Relaxed structures from a DFT study of interstitial Au at the 30° Shockley partial in Si (Fd-3m)

They can include metastable forms and reference structures, such as a clean host or a free molecule. Learned potentials proposed many of the starting structures, and made any amorphous part.

The defect in the perfect supercell (AuSi576, charge +1), relaxed in r2SCAN:
577
Lattice="20.0042 -18.8602 0 20.0042 18.8602 0 0 0 15.3993" pbc="T T T"
Si 20.003 -16.501 0.002
Si 22.225 -15.719 0.002
Si 15.558 -13.355 0.001
Si 22.22 -13.362 0.002
Si 17.781 -12.572 0.001
Si 24.442 -12.578 0.004
Si 11.114 -10.215 0
Si 17.778 -10.215 0.001
Si 24.425 -10.22 0.009
Si 13.336 -9.43 0.001
Si 19.999 -9.43 0.002
Si 26.642 -9.43 0.015
Si 13.337 -7.073 0.001
Si 20 -7.073 0.002
Si 26.643 -7.072 0.019
Si 8.893 -6.288 0.001
Si 15.559 -6.288 0.002
Si 22.221 -6.285 0.005
Si 8.892 -3.932 0.001
Si 15.56 -3.932 0.001
Si 22.223 -3.928 0.003
Si 28.885 -3.901 0.019
Si 35.567 -3.918 0.004
Si 4.449 -3.144 0.001
Si 11.114 -3.148 0.001
Si 17.781 -3.145 0.001
Si 24.444 -3.139 0.005
Si 31.108 -3.113 0.015
Si 4.446 -0.787 0.001
Si 11.115 -0.791 0.002
Si 17.783 -0.788 0
Si 24.448 -0.782 0.002
Si 31.114 -0.76 0.008
Si 37.789 -0.78 0.002
Si 0.003 0.002 0.002
Si 6.669 -0.004 0.002
Si 13.339 -0.013 0.004
Si 20.005 -0.001 0.001
Si 26.669 0.006 0.005
Si 33.343 0.01 0.004
Si 13.343 2.341 0.009
Si 6.664 2.352 0.002
Si 20.006 2.356 0
Si 26.672 2.363 0.002
Si 33.341 2.366 0.002
Si 8.887 3.135 0.001
Si 15.564 3.131 0.002
Si 22.228 3.143 0.001
Si 28.893 3.149 0.001
Si 35.564 3.149 0.002
Si 8.882 5.493 0.005
Si 15.571 5.487 0.007
Si 22.23 5.5 0
Si 28.895 5.505 0
Si 11.11 6.263 0.018
Si 17.791 6.281 0.003
Si 24.452 6.288 0.001
Si 31.118 6.289 0.001
Si 11.095 8.617 0.029
Si 17.799 8.638 0.006
Si 24.453 8.644 0
Si 20.018 9.43 0.002
Si 26.674 9.431 0
Si 13.356 11.814 0.028
Si 20.022 11.787 0.008
Si 26.675 11.788 0.001
Si 15.58 12.585 0.018
Si 22.24 12.575 0.004
Si 22.232 14.932 0.002
Si 17.787 15.723 0.001
Si 28.85 -6.254 0.12
Si 18.892 -15.716 1.927
Si 18.889 -13.359 1.927
Si 25.555 -13.364 1.928
Si 14.447 -12.571 1.926
Si 21.111 -12.574 1.927
Si 14.446 -10.214 1.926
Si 21.103 -10.218 1.929
Si 27.773 -10.223 1.927
Si 10.003 -9.43 1.925
Si 16.668 -9.43 1.926
Si 23.322 -9.43 1.933
Si 10.004 -7.073 1.925
Si 16.669 -7.074 1.927
Si 23.323 -7.073 1.934
Si 12.226 -6.288 1.926
Si 18.891 -6.287 1.928
Si 25.541 -6.282 1.943
Si 32.235 -6.274 1.946
Si 5.56 -3.929 1.926
Si 12.226 -3.932 1.926
Si 18.892 -3.931 1.926
Si 25.554 -3.924 1.931
Si 32.232 -3.916 1.927
Si 7.782 -3.145 1.926
Si 14.449 -3.15 1.927
Si 21.114 -3.143 1.928
Si 27.772 -3.126 1.943
Si 34.456 -3.135 1.929
Si 1.113 -0.785 1.926
Si 7.78 -0.789 1.926
Si 14.451 -0.794 1.928
Si 21.116 -0.786 1.926
Si 27.779 -0.771 1.934
Si 34.454 -0.778 1.928
Si 3.336 -0.001 1.926
Si 10.003 -0.004 1.926
Si 16.672 -0.006 1.926
Si 23.337 0.002 1.928
Si 30.001 0.016 1.933
Si 36.677 0.004 1.927
Si 3.332 2.356 1.926
Si 10.002 2.353 1.926
Si 16.675 2.35 1.926
Si 23.339 2.358 1.926
Si 30.004 2.371 1.929
Si 36.674 2.361 1.927
Si 5.555 3.14 1.927
Si 12.227 3.13 1.929
Si 18.896 3.14 1.926
Si 25.561 3.146 1.927
Si 32.229 3.149 1.927
Si 12.229 5.486 1.937
Si 18.9 5.497 1.927
Si 25.563 5.503 1.925
Si 32.229 5.506 1.926
Si 7.774 6.281 1.929
Si 14.447 6.287 1.917
Si 21.121 6.286 1.926
Si 27.784 6.29 1.925
Si 14.441 8.649 1.897
Si 21.125 8.643 1.926
Si 27.785 8.646 1.924
Si 9.992 9.421 1.946
Si 16.67 9.431 1.917
Si 23.345 9.431 1.926
Si 16.686 11.789 1.937
Si 23.347 11.788 1.928
Si 18.906 12.577 1.929
Si 25.568 12.574 1.927
Si 18.897 14.934 1.926
Si 21.12 15.719 1.926
Si 30.02 -7.082 1.977
Si 26.662 -9.43 3.85
Si 31.115 -3.133 3.849
Si 17.784 -0.791 3.849
Si 20.008 2.355 3.85
Si 15.56 3.141 3.845
Si 22.229 3.143 3.85
Si 15.561 5.5 3.843
Si 22.232 5.5 3.849
Si 17.784 6.285 3.848
Si 24.453 6.288 3.85
Si 17.783 8.643 3.843
Si 24.457 8.645 3.849
Si 13.335 9.431 3.828
Si 20.007 9.431 3.845
Si 26.677 9.432 3.849
Si 20.003 -16.502 3.851
Si 22.226 -15.718 3.851
Si 15.557 -13.357 3.851
Si 22.223 -13.361 3.851
Si 17.779 -12.573 3.852
Si 24.445 -12.575 3.852
Si 11.113 -10.214 3.85
Si 17.775 -10.216 3.852
Si 24.44 -10.218 3.852
Si 13.335 -9.43 3.85
Si 19.996 -9.43 3.853
Si 13.336 -7.073 3.851
Si 19.998 -7.073 3.855
Si 26.667 -7.073 3.858
Si 8.895 -6.287 3.85
Si 15.558 -6.29 3.851
Si 22.219 -6.285 3.859
Si 28.889 -6.282 3.882
Si 8.893 -3.93 3.85
Si 15.56 -3.934 3.851
Si 22.223 -3.928 3.854
Si 28.894 -3.924 3.858
Si 35.568 -3.925 3.852
Si 4.449 -3.143 3.85
Si 11.115 -3.146 3.85
Si 17.781 -3.147 3.85
Si 24.445 -3.14 3.856
Si 4.447 -0.786 3.851
Si 11.115 -0.789 3.85
Si 24.447 -0.782 3.854
Si 31.117 -0.776 3.851
Si 37.788 -0.783 3.851
Si 0.002 0.001 3.851
Si 6.669 -0.003 3.851
Si 13.338 -0.008 3.851
Si 20.005 -0.002 3.851
Si 26.668 0.007 3.859
Si 33.34 0.006 3.852
Si 13.34 2.348 3.852
Si 6.667 2.354 3.851
Si 26.671 2.364 3.854
Si 33.34 2.363 3.851
Si 8.89 3.138 3.851
Si 35.563 3.146 3.851
Si 28.892 3.152 3.853
Si 8.889 5.495 3.852
Si 28.894 5.507 3.851
Si 11.113 6.278 3.856
Si 31.118 6.289 3.851
Si 11.116 8.636 3.857
Si 13.345 11.789 3.857
Si 20.014 11.788 3.851
Si 26.678 11.788 3.85
Si 15.567 12.578 3.856
Si 22.235 12.575 3.851
Si 22.231 14.932 3.85
Si 17.786 15.72 3.851
Si 14.454 8.64 5.744
Si 18.892 -15.716 5.775
Si 18.891 -13.359 5.776
Si 25.557 -13.363 5.775
Si 14.446 -12.572 5.776
Si 21.113 -12.574 5.776
Si 14.444 -10.215 5.776
Si 21.108 -10.217 5.775
Si 27.776 -10.22 5.77
Si 10.003 -9.429 5.775
Si 16.665 -9.431 5.776
Si 23.329 -9.43 5.775
Si 29.998 -9.432 5.769
Si 10.004 -7.073 5.776
Si 16.666 -7.074 5.777
Si 23.336 -7.073 5.781
Si 30.008 -7.074 5.798
Si 12.226 -6.288 5.776
Si 18.887 -6.287 5.777
Si 25.56 -6.285 5.783
Si 32.228 -6.278 5.769
Si 5.56 -3.929 5.775
Si 12.226 -3.932 5.775
Si 18.891 -3.93 5.776
Si 25.559 -3.927 5.778
Si 32.23 -3.92 5.77
Si 7.782 -3.145 5.775
Si 14.449 -3.15 5.775
Si 21.111 -3.142 5.777
Si 27.782 -3.143 5.783
Si 34.454 -3.138 5.774
Si 1.113 -0.785 5.775
Si 7.781 -0.788 5.775
Si 14.451 -0.794 5.774
Si 21.114 -0.785 5.776
Si 27.783 -0.783 5.78
Si 34.453 -0.78 5.775
Si 3.336 0 5.775
Si 10.003 -0.005 5.775
Si 16.672 -0.006 5.772
Si 23.335 0.003 5.777
Si 30.003 0.009 5.774
Si 36.676 0.003 5.775
Si 3.333 2.356 5.775
Si 10.003 2.352 5.774
Si 16.675 2.351 5.767
Si 23.338 2.36 5.775
Si 30.005 2.366 5.775
Si 36.674 2.36 5.775
Si 5.556 3.141 5.775
Si 12.226 3.133 5.775
Si 18.896 3.14 5.772
Si 25.559 3.149 5.777
Si 32.228 3.147 5.776
Si 12.229 5.49 5.777
Si 18.899 5.498 5.77
Si 25.562 5.505 5.776
Si 32.228 5.504 5.776
Si 7.776 6.283 5.774
Si 14.45 6.281 5.768
Si 21.12 6.286 5.772
Si 27.784 6.292 5.775
Si 21.124 8.643 5.767
Si 27.785 8.648 5.775
Si 16.676 9.431 5.768
Si 23.345 9.431 5.771
Si 16.682 11.788 5.777
Si 23.348 11.788 5.773
Si 18.903 12.576 5.774
Si 25.568 12.574 5.774
Si 18.898 14.933 5.774
Si 21.121 15.719 5.775
Si 13.323 9.44 7.649
Si 20.003 -16.502 7.7
Si 22.226 -15.718 7.7
Si 15.557 -13.357 7.7
Si 22.224 -13.361 7.7
Si 17.779 -12.573 7.7
Si 24.446 -12.576 7.7
Si 11.113 -10.214 7.7
Si 17.776 -10.216 7.7
Si 24.438 -10.219 7.697
Si 13.335 -9.429 7.701
Si 19.996 -9.43 7.698
Si 26.657 -9.431 7.689
Si 13.336 -7.073 7.701
Si 19.998 -7.073 7.7
Si 26.674 -7.073 7.709
Si 8.893 -6.288 7.7
Si 15.558 -6.288 7.702
Si 22.219 -6.285 7.7
Si 28.902 -6.291 7.729
Si 8.892 -3.932 7.7
Si 15.559 -3.932 7.701
Si 22.223 -3.928 7.701
Si 28.896 -3.929 7.709
Si 35.57 -3.923 7.697
Si 4.45 -3.143 7.7
Si 11.114 -3.148 7.7
Si 17.78 -3.145 7.701
Si 24.443 -3.139 7.699
Si 31.114 -3.128 7.689
Si 4.447 -0.787 7.7
Si 11.115 -0.792 7.699
Si 17.782 -0.788 7.699
Si 24.447 -0.782 7.7
Si 31.117 -0.773 7.697
Si 37.789 -0.782 7.699
Si 0.003 0.002 7.7
Si 6.67 -0.003 7.7
Si 13.339 -0.013 7.698
Si 20.004 -0.001 7.7
Si 26.668 0.008 7.7
Si 33.342 0.005 7.7
Si 13.342 2.342 7.693
Si 6.667 2.353 7.699
Si 20.006 2.356 7.699
Si 26.671 2.364 7.7
Si 33.341 2.362 7.7
Si 8.89 3.136 7.698
Si 15.564 3.129 7.692
Si 22.227 3.144 7.7
Si 35.563 3.147 7.7
Si 28.892 3.152 7.698
Si 8.888 5.493 7.697
Si 15.571 5.483 7.683
Si 22.23 5.501 7.698
Si 28.894 5.507 7.699
Si 11.111 6.274 7.699
Si 17.79 6.281 7.695
Si 24.451 6.289 7.7
Si 31.118 6.29 7.7
Si 11.109 8.631 7.68
Si 17.802 8.639 7.683
Si 24.452 8.645 7.698
Si 20.02 9.43 7.692
Si 26.674 9.432 7.7
Si 13.347 11.797 7.68
Si 20.022 11.788 7.693
Si 26.675 11.788 7.7
Si 15.57 12.581 7.699
Si 22.24 12.575 7.697
Si 22.233 14.932 7.699
Si 17.788 15.721 7.698
Si 14.493 8.612 9.506
Si 18.893 -15.715 9.625
Si 18.89 -13.359 9.625
Si 25.556 -13.366 9.625
Si 14.447 -12.571 9.625
Si 21.112 -12.574 9.624
Si 14.446 -10.214 9.625
Si 21.103 -10.217 9.622
Si 27.763 -10.227 9.608
Si 10.002 -9.429 9.625
Si 16.668 -9.43 9.626
Si 23.321 -9.429 9.618
Si 10.003 -7.073 9.626
Si 16.669 -7.073 9.626
Si 23.326 -7.072 9.624
Si 12.225 -6.288 9.626
Si 18.891 -6.287 9.626
Si 25.544 -6.28 9.62
Si 32.248 -6.259 9.597
Si 5.558 -3.93 9.625
Si 12.226 -3.931 9.626
Si 18.892 -3.93 9.626
Si 25.553 -3.923 9.623
Si 32.233 -3.905 9.607
Si 7.781 -3.147 9.625
Si 14.448 -3.148 9.626
Si 21.113 -3.143 9.626
Si 27.772 -3.129 9.619
Si 34.461 -3.135 9.621
Si 1.114 -0.784 9.624
Si 7.779 -0.791 9.624
Si 14.45 -0.791 9.625
Si 21.115 -0.786 9.626
Si 27.779 -0.773 9.624
Si 34.456 -0.778 9.625
Si 3.337 -0.001 9.624
Si 10.002 -0.009 9.624
Si 16.672 -0.005 9.624
Si 23.337 0.002 9.626
Si 30 0.017 9.617
Si 36.679 0.006 9.624
Si 10.001 2.347 9.622
Si 3.332 2.356 9.624
Si 16.674 2.352 9.621
Si 23.339 2.359 9.625
Si 30.004 2.371 9.622
Si 36.675 2.362 9.625
Si 5.555 3.137 9.624
Si 12.229 3.118 9.618
Si 18.895 3.14 9.624
Si 25.56 3.146 9.626
Si 32.229 3.149 9.624
Si 12.235 5.471 9.611
Si 18.899 5.497 9.621
Si 25.562 5.503 9.625
Si 32.229 5.505 9.625
Si 7.776 6.275 9.622
Si 14.458 6.259 9.607
Si 21.12 6.286 9.623
Si 27.784 6.29 9.625
Si 21.123 8.643 9.621
Si 27.784 8.646 9.625
Si 9.983 9.403 9.597
Si 16.7 9.43 9.607
Si 23.344 9.431 9.624
Si 16.702 11.788 9.611
Si 23.344 11.788 9.624
Si 18.919 12.578 9.617
Si 25.566 12.573 9.625
Si 18.902 14.936 9.622
Si 21.123 15.72 9.624
Si 30.024 -7.084 9.662
Si 20.005 -16.498 11.55
Si 22.227 -15.716 11.549
Si 15.558 -13.356 11.55
Si 22.222 -13.36 11.549
Si 24.444 -12.577 11.548
Si 24.424 -10.219 11.542
Si 26.636 -9.42 11.515
Si 26.645 -7.063 11.547
Si 28.877 -3.905 11.546
Si 35.584 -3.902 11.55
Si 31.097 -3.111 11.515
Si 4.443 -0.791 11.55
Si 17.783 -0.789 11.549
Si 31.113 -0.758 11.542
Si 37.795 -0.772 11.55
Si 0.008 0.007 11.55
Si 6.666 -0.011 11.55
Si 33.343 0.009 11.548
Si 6.659 2.344 11.55
Si 13.34 2.348 11.55
Si 20.006 2.356 11.549
Si 33.341 2.366 11.549
Si 8.882 3.118 11.549
Si 15.562 3.136 11.546
Si 22.228 3.144 11.55
Si 28.893 3.149 11.55
Si 35.564 3.148 11.55
Si 15.569 5.493 11.543
Si 22.23 5.501 11.549
Si 28.895 5.505 11.55
Si 17.79 6.281 11.547
Si 24.451 6.288 11.55
Si 11.068 8.475 11.472
Si 17.792 8.638 11.543
Si 24.453 8.645 11.549
Si 13.476 9.331 11.462
Si 20.013 9.43 11.546
Si 26.675 9.431 11.55
Si 20.014 11.787 11.549
Si 13.48 11.887 11.472
Si 22.229 14.93 11.55
Si 17.802 15.734 11.549
Si 17.781 -12.572 11.55
Si 11.113 -10.215 11.55
Si 17.778 -10.215 11.55
Si 13.335 -9.43 11.55
Si 19.999 -9.429 11.55
Si 13.336 -7.073 11.55
Si 20.001 -7.072 11.552
Si 8.893 -6.288 11.55
Si 15.558 -6.288 11.551
Si 22.222 -6.285 11.553
Si 28.857 -6.259 11.557
Si 8.892 -3.931 11.55
Si 15.559 -3.932 11.551
Si 22.224 -3.928 11.551
Si 4.447 -3.147 11.55
Si 11.115 -3.147 11.55
Si 17.781 -3.145 11.55
Si 24.445 -3.14 11.551
Si 11.115 -0.79 11.55
Si 24.448 -0.783 11.551
Si 13.338 -0.008 11.55
Si 20.005 -0.001 11.55
Si 26.67 0.005 11.553
Si 26.672 2.362 11.551
Si 8.872 5.472 11.55
Si 11.125 6.16 11.571
Si 31.117 6.289 11.55
Si 26.675 11.788 11.55
Si 15.682 12.605 11.57
Si 22.235 12.573 11.55
Au 11.67 10.609 12.513
Si 18.896 -15.712 13.475
Si 18.892 -13.356 13.475
Si 25.542 -13.376 13.476
Si 14.447 -12.572 13.475
Si 21.114 -12.572 13.475
Si 14.446 -10.215 13.475
Si 21.109 -10.215 13.475
Si 27.661 -10.248 13.455
Si 10.003 -9.43 13.475
Si 16.668 -9.43 13.475
Si 23.33 -9.429 13.476
Si 10.004 -7.073 13.475
Si 16.669 -7.073 13.476
Si 23.331 -7.072 13.48
Si 12.226 -6.288 13.475
Si 18.89 -6.287 13.476
Si 25.551 -6.28 13.482
Si 5.558 -3.93 13.475
Si 12.226 -3.931 13.475
Si 18.892 -3.93 13.476
Si 25.554 -3.923 13.478
Si 32.218 -3.802 13.455
Si 7.781 -3.147 13.475
Si 14.449 -3.148 13.475
Si 21.113 -3.143 13.476
Si 27.775 -3.135 13.482
Si 34.471 -3.114 13.475
Si 1.112 -0.786 13.476
Si 7.779 -0.79 13.476
Si 14.45 -0.791 13.475
Si 21.115 -0.786 13.475
Si 27.781 -0.778 13.48
Si 34.461 -0.761 13.476
Si 3.334 -0.004 13.476
Si 10.002 -0.008 13.476
Si 16.672 -0.004 13.474
Si 23.337 0.002 13.476
Si 30.003 0.01 13.476
Si 36.685 0.014 13.475
Si 10.001 2.349 13.477
Si 3.327 2.351 13.476
Si 16.674 2.353 13.473
Si 23.339 2.359 13.475
Si 30.005 2.366 13.475
Si 36.678 2.369 13.475
Si 5.549 3.129 13.476
Si 12.231 3.116 13.484
Si 18.895 3.14 13.474
Si 25.56 3.146 13.476
Si 32.229 3.148 13.475
Si 12.246 5.469 13.511
Si 18.898 5.497 13.475
Si 25.562 5.503 13.475
Si 32.229 5.504 13.475
Si 7.76 6.259 13.475
Si 14.466 6.263 13.479
Si 21.12 6.286 13.474
Si 27.784 6.29 13.475
Si 14.486 8.617 13.469
Si 21.121 8.643 13.473
Si 27.785 8.646 13.475
Si 16.698 9.421 13.479
Si 23.343 9.43 13.474
Si 16.707 11.778 13.51
Si 23.344 11.787 13.475
Si 18.92 12.577 13.484
Si 25.565 12.573 13.475
Si 18.899 14.935 13.477
Si 21.122 15.718 13.476
Si 29.863 -9.529 13.554
Si 29.867 -6.973 13.563
Si 32.276 -6.118 13.553
Si 13.32 9.442 15.363
